First-principles data

Q: What does r²SCAN+U give for Na2InMoF8 (Cmmm)?
A: The Curie Weiss temperature is 0.43 K.

Q: What does r²SCAN shifted to the HSE06 gap give for Sm2UO6 (Immm)?
A: The refractive index at long wavelengths is 2.27, the electronic permittivity is 5.17, the refractive index at 589 nm is 2.37, the birefringence at long wavelengths is 0.043, the birefringence at 589 nm is 0.046 and the Abbe number is 17.

Task: estimate the r²SCAN shifted to the HSE06 gap result for Sr2GaNbO6 (I4/m).
Answer: refractive index at long wavelengths 2.05, electronic permittivity 4.21, refractive index at 589 nm 2.10, birefringence at long wavelengths 0.006, birefringence at 589 nm 0.006 and Abbe number 32

Task: estimate the r²SCAN+rVV10 result for AgCl6ScTl (C2).
Answer: mean spins with what they induce (Ag) 1 μB

Task: estimate the DFT-r2SCAN result for NiRh2Ir (I4/mmm).
Answer: states at the Fermi level per eV per atom of its element (Ni 3d) 1.16, states at the Fermi level per eV per atom of its element (Rh 4d) 0.94 and states at the Fermi level per eV per atom of its element (Ir 5d) 0.81

Q: What does DFT-r2SCAN give for Sc2CuAuC (P4/mmm)?
A: The resistivity times mean free path along worst axis is 11.7 ×10⁻¹⁶ Ω m².

Task: estimate the r²SCAN+U result for AgCu3F12Li4 (Im-3).
Answer: wavelength (dip in reflectance) 490 nm and reflectance (dip in reflectance) 3 %

Q: What does DFT-r2SCAN give for As4HfNi2Pd2TiZr (Pm)?
A: The nearest neighbours (Ni–As) is 2.34 Å, the nearest neighbours (Pd–As) is 2.49 Å, the nearest neighbours (Hf–As) is 2.58 Å, the nearest neighbours (Ti–As) is 2.65 Å and the nearest neighbours (Zr–As) is 2.68 Å.

Task: estimate the DFT-r2SCAN result for Sb3Zr5 (P6_3/mcm).
Answer: magnetisation 0.085 T and spin polarisation at Fermi level 23 %

Task: estimate the r²SCAN+U result for F6LiMgV (P4_2nm).
Answer: Curie Weiss temperature -0.21 K

Task: estimate the DFT-HSE06 result for Bi3Br2NaO4 (Amm2).
Answer: calculated least direct gap 3.83 eV, calculated band gap with spin-orbit coupling 2.73 eV and calculated least direct gap with spin-orbit coupling 3.35 eV

Q: What does DFT-r2SCAN give for Cu2PdZr (Pmmn)?
A: The energy of formation is -0.38 eV/atom.

Q: What does DFT-r2SCAN give for Cu2Mg3Si4O14 (C2/c)?
A: The electron mass (at 3° from c) is 2.7 m_e, the electron mass (at 3° from the normal to the bc plane) is 10 m_e and the electron mass (along b) is 18 m_e.

Q: What does DFT-r2SCAN give for Zr5C4 (R-3m)?
A: The mean Bader basin volume (Zr) is 14.3 Å³ and the mean Bader basin volume (C) is 14.9 Å³.

Task: estimate the r²SCAN+U shifted to the HSE06 gap result for CoCrF6 (P-1).
Answer: calculated onset above band gap 0.04 eV, onset of direct absorption at 10 per μm 2.70 eV, direct absorption at 589 nm 0.00 per μm and efficiency of an ideal solar cell 0.5 μm thick by direct absorption 9.9 %

Q: What does DFT-r2SCAN give for BF4Ga (I-42m)?
A: The mean Bader basin volume (Ga) is 23.4 Å³, the mean Bader basin volume (B) is 1.0 Å³ and the mean Bader basin volume (F) is 16.4 Å³.

Task: estimate the r²SCAN+U result for In3MoO7 (P21).
Answer: hole mass (along b) 2.6 m_e, hole mass (at 3° from the normal to the ab plane) 7.6 m_e and hole mass (at 3° from a) 20 m_e

Task: estimate the r²SCAN+U result for F9O3V4 (P1).
Answer: energy above hull 2 meV/atom and density 3.51 g/cm³

Q: What does r²SCAN + spin-orbit coupling give for AsKLi2S4 (I-42m)?
A: The valence spin splitting is 16 meV and the conduction spin splitting is 0.00 meV.

Q: What does r²SCAN shifted to the HSE06 gap give for F3MoO3Tl3 (R3)?
A: The refractive index at long wavelengths is 2.07, the electronic permittivity is 4.30, the refractive index at 589 nm is 2.15, the birefringence at long wavelengths is 0.134, the birefringence at 589 nm is 0.157 and the Abbe number is 19.

Q: What does r²SCAN+rVV10 give for Br6Hg2LiRb (P1)?
A: The energy of formation is -1.02 eV/atom.

Q: What does DFT-r2SCAN give for Zr3Pd4 (R-3)?
A: The volume is 18.1 Å³/atom.

Q: What does DFT-r2SCAN give for CoMgSc2 (P4/mmm)?
A: The nearest neighbours (Sc–Co) is 2.72 Å and the nearest neighbours (Mg–Mg) is 3.20 Å.

Q: What does r²SCAN + spin-orbit coupling give for C14H8Cl4N2OS (P-1)?
A: The valence spin splitting is 0.00 meV, the valence spin splitting coefficient α is 0.00 eV Å, the conduction spin splitting is 0.00 meV and the conduction spin splitting coefficient α is 0.00 eV Å.